{"compound": "Hf", "space_group": "P63/mmc", "system": "Sc migration by the vacancy mechanism, on Hf's site, paired with a vacancy of Hf", "method": "DFT-r2SCAN", "local magnetic moment on Sc in the transition state [Bohr magnetons]": 0.01, "saddle-point relaxation volume [Å3]": -7.1, "shortest Sc-Hf interatomic distance at the saddle point [Å]": 3.05}